Computed values

compound & symmetry & case & method & remark & result & observed \\
\hline
LiTlBa2Mg4W2O8(PO4)4 & C2 & - & r2SCAN+rVV10 & - & net magnetic moment μ 0.0 Bohr magnetons per atom & - \\
zirconium indium carbide Zr6In2C & Fm-3m & (301) slab & r²SCAN & - & specific surface energy 1.8 J/m² & - \\
intermetallic Y3Pt4Al7(40-1) surface & C2/m & - & r²SCAN & - & work function φ 3.5 eV & - \\
Ti12O23(O2) & Cm & neutral Ti-site vacancy (VTi) & r²SCAN & - & change in net magnetic moment per vacancy 2 μ_B & - \\
ordered Mg0.8Zn0.2O & I4/m & - & r2SCAN+rVV10 & - & formation energy per atom -2.7 eV per atom & - \\
intermetallic W3ReGa & P4/nmm & - & r²SCAN & - & density ρ 17.53 g cm⁻³; energy relative to competing phases -4 meV atom⁻¹; cohesive energy 6.91 eV per atom; electronic density of states at the Fermi level N(E_F) 0.32 per eV per atom & - \\
gold indium antimonide Au4In3Sb3 & P3m1 & - & r²SCAN & - & G 10 GPa; Young's modulus E 30 GPa & - \\
SrLaSnSbO7(010) surface & Imma & - & r²SCAN & - & specific surface energy 1.4 J/m² & - \\
Ba2AgO(PO4) & Pbcm & - & r²SCAN & - & G 26 GPa; Young's modulus E 67 GPa & - \\
W2Be3Si & P63/mmc & - & r²SCAN & - & formation energy per atom -0.3 eV per atom & - \\
intermetallic Mo3Ir(111) surface & Pm-3n & - & GGA-PBEsol & - & specific surface energy 3.2 J/m² & - \\
lanthanum bismuth aluminum oxide LaBiAl2O6 & Cmc21 & (001) slab & r²SCAN & perhaps lowered by a distortion & specific surface energy 1.3 J/m² & - \\
Sc3Co2C3 & I4/mmm & - & r²SCAN & - & computed E_g 0.0 eV & - \\
scandium zirconium titanium nitride ScZrTi6N8 & Fm-3m & - & r²SCAN & - & computed E_g 0.0 eV & - \\
K2Sc12Ge3P2S10 & C2/m & - & r²SCAN & - & net magnetic moment μ 0.0 Bohr magnetons per atom & - \\
Bi3Te & Pmm2 & - & r2SCAN+rVV10 & - & density ρ 9.29 g cm⁻³; energy relative to competing phases 93 meV atom⁻¹; cohesive energy 2.56 eV per atom; electronic density of states at the Fermi level N(E_F) 0.73 per eV per atom & - \\
Y4Si2O7N2 & P21/c & - & r²SCAN & - & density ρ 4.57 g cm⁻³; energy relative to competing phases 6 meV atom⁻¹; cohesive energy 6.88 eV per atom & - \\
Na8Bi3Nb4SbO24 & R3 & - & r²SCAN & - & G 37 GPa; Young's modulus E 96 GPa & - \\
WTeSe & P31c & - & rev-vdW-DF2 & with spin-orbit coupling & energy relative to competing phases 64 meV atom⁻¹ & - \\
Rb3Bi7O9Se3 & P63 & - & r²SCAN & - & volume 27 Å^3/atom & - \\
lanthanum actinium sulfide La2AcS4 & Cmcm & (131) slab & GGA-PBEsol & - & specific surface energy 0.7 J/m² & - \\
BaCu2GeSe2S2 & P3121 & - & r²SCAN & - & computed E_g 1.1 eV & - \\
barium zinc sulfide BaZnS2 & Pnma & Sb substituting for S (SbS) & the study of a defect (r2SCAN, against HSE06's band edges) & - & defect formation energy (DFE) with E_F at the center of the band gap, under defect-favoring growth conditions 1.27 eV & - \\
PbMgIn4Al4F30 & P-1 & - & HSE06 & - & computed E_g 5.3 eV & - \\
strontium silver arsenide Sr4Ag3As4 & P63/mmc & - & GGA-PBEsol & - & G 29 GPa; Young's modulus E 73 GPa & - \\
sodium lutetium silver oxide NaLu2AgO4 & P-3m1 & - & r2SCAN+rVV10 & - & CBM effective mass 0.79 m_e & - \\
Rb3Al11O18 & P21/m & - & r2SCAN+rVV10 & - & G 44 GPa; Young's modulus E 116 GPa & - \\
potassium silver indium sulfide KAgIn2S4 & I-42m & - & GGA-PBEsol & - & G 9 GPa; Young's modulus E 24 GPa & - \\
zirconium aluminum carbide Zr4AlC2 & P63/mmc & (10-11) slab & r²SCAN & - & work function φ 3.4 eV & - \\
tri-alpha-PbO2-type ZnTa2O6 & - & - & r2SCANh & - & computed smallest valence-to-conduction band separation at the same k-point 4.47 eV; density ρ 8.58 g cm⁻³; energy relative to competing phases -19 meV atom⁻¹ & band gap = 4.36 eV \\
Zn2(NH2)F3(10-1) surface & C2 & - & r²SCAN & - & specific surface energy 0.4 J/m² & - \\
mercury aluminum sulfide HgAl2S4 & P-42c & - & an optimally tuned hybrid (PBE-based) & - & tuned short-range Fock exchange fraction α 34.0 %; Wannier function spread (tuning orbital) 1.91 Å² & - \\